According to MACE-MPA-0+D3(BJ) (machine-learned potential), a neutral Bi_i center in Cs2SrMgBi2 (P-4m2) (24-atom cell, from the pure elements) has a defect formation energy of 0.43 eV. According to r²SCAN, a neutral V_S center in CuSn2S4 (Fd-3m) (28-atom cell, from the pure elements) has a defect formation energy of 0.91 eV. According to r²SCAN, a neutral Cu interstitial in PdAu6Cu (P4/mmm) (32-atom cell, from the pure elements) has a defect formation energy of 2.10 eV. According to r²SCAN, a neutral V_Pt center in BaPtZn (P63/mmc) (36-atom cell, from the pure elements) has a defect formation energy of 1.92 eV. According to SevenNet-l3i5 (machine-learned potential), a neutral V_Sc center in Mg3ScNi4 (P4/mmm) (32-atom cell, from the pure elements) has a defect formation energy of 2.70 eV. According to vdW-DF-cx, a neutral Cu vacancy (next to 8 Cu and 2 W) in WCu4 (Pm) (30-atom cell, Cu-rich) (remark: doubtful: it includes the strain energy of another functional's geometry) has a defect formation energy of 0.46 eV. According to GGA-PBEsol, a neutral V_Cu center in YScCu (P4/nmm) (24-atom cell, from the pure elements) has a defect formation energy of 1.23 eV. According to N12, a neutral Ni vacancy in VMnIrNi (Pmmm) (32-atom cell, from the pure elements) (remark: doubtful: it includes the strain energy of another functional's geometry) has a defect formation energy of 2.88 eV. According to DFT-LDA, a neutral H_i center in Ca6YSe8 (Fm-3m) (30-atom cell, from the pure elements) (remark: doubtful: it includes the strain energy of another functional's geometry) has a defect formation energy of -0.56 eV. At the MACE-MPA-0 (machine-learned potential) level, a neutral Sb vacancy in Sr2ZnNSb (P21/m) (30-atom cell, from the pure elements) shows a defect formation energy of 2.60 eV. At the rev-vdW-DF2 level, a neutral Zn_Ti center (site 3 of 3) in Ti5Ir6Zn (C2/m) (24-atom cell, from the pure elements) (remark: doubtful: it includes the strain energy of another functional's geometry) shows a defect formation energy of 0.43 eV. At the HSE level, a neutral Sc_i center in Sc5Ni2Bi (I4/mcm) (32-atom cell, from the pure elements) (remark: doubtful: it includes the strain energy of another functional's geometry) shows a defect formation energy of 2.43 eV. According to HSE, a neutral B_i center in Sc2Pd2Ag (P4/mbm) (30-atom cell, from the pure elements) (remark: doubtful: it includes the strain energy of another functional's geometry) has a defect formation energy of 1.13 eV. At the r2SCAN+D3(BJ) level, a neutral N_i center in Sc2GaAlN4 (I-4) (32-atom cell, from the pure elements) (remark: doubtful: it includes the strain energy of another functional's geometry) shows a defect formation energy of 2.48 eV. At the r2SCAN+rVV10 level, a neutral Na vacancy (site 2 of 2) in Na2ScCrSe4 (P2/m) (32-atom cell, from the pure elements) (remark: doubtful: it includes the strain energy of another functional's geometry) shows a defect formation energy of 3.01 eV. At the TM level, a neutral Se vacancy (site 1 of 4) in Sc2GeSe4 (R3m) (28-atom cell, from the pure elements) (remark: doubtful: it includes the strain energy of another functional's geometry) shows a defect formation energy of 2.43 eV. According to DFT-LDA, a neutral Si-on-Ti antisite in TiSiO4 (F-43m) (24-atom cell, from the pure elements) (remark: doubtful: it includes the strain energy of another functional's geometry) has a defect formation energy of 1.21 eV. According to GGA-PBEsol, a neutral Li vacancy in LiCoSO4F (P-1) (32-atom cell, from the pure elements) has a defect formation energy of 3.34 eV. At the GGA-PBEsol level, a neutral O_i center in Rh3Cu (C2/m) (32-atom cell, Cu-rich) shows a defect formation energy of 0.88 eV. At the MACE-MPA-0 (machine-learned potential) level, a neutral Al_Cu center (next to 3 Al and 9 Cu) in Ag3Cu2Al3 (P3m1) (32-atom cell, from the pure elements) shows a defect formation energy of -0.34 eV. At the PET-OMat-S (machine-learned potential) level, a neutral Se_Au center in Au3TaSe4 (P-43m) (32-atom cell, from the pure elements) shows a defect formation energy of 2.44 eV. At the AM05 level, a neutral V_Au center in TiAu2Sn (P4/mmm) (32-atom cell, from the pure elements) (remark: doubtful: it includes the strain energy of another functional's geometry) shows a defect formation energy of 1.37 eV. At the MACE-MPA-0 (machine-learned potential) level, a neutral V_Al center (next to 6 Ni) in HfNiAuAl (P-3m1) (32-atom cell, from the pure elements) shows a defect formation energy of 3.27 eV. According to MS-PBEl, a neutral H_i center in HfZrCTe (P63mc) (32-atom cell, from the pure elements) (remark: doubtful: it includes the strain energy of another functional's geometry) has a defect formation energy of 0.92 eV.